| formula | symmetry | system | method | remark | highest zone-center phonon [cm-1] |
|---|---|---|---|---|---|
| Sc₂Sr₃O₅Se | P4/mmm, #123 | in the Sr₃Sc₂O₅Te lattice | r2SCAN+D3(BJ)-ATM | without LO-TO splitting | 729 |